Calculations on an O atom (bonded to 3 In; 3.07 Å from the defect) at an O vacancy (charge +2; the missing O was bonded to 1 In, 1 Ga and 2 Zn; nearest metals In at 2.2 Å, Ga at 2.4 Å, Zn at 2.4 Å, Zn at 2.5 Å and In at 3.6 Å) in InGaZnO4 (amorphous, quench rate = 270 K/ps) with r²SCAN (remark: not checked against measurements; a learned potential made the glass; without the cell's charged background, about 0.2 eV higher per unit of positive charge; with the core hole its sign may differ) yield an O 1s BE shift (initial state only) vs. mean O BE of the defect-free film of 0.13 eV and an initial-state O 1s core-level binding energy shift relative to the same atom in the defect-free structure of 0.24 eV.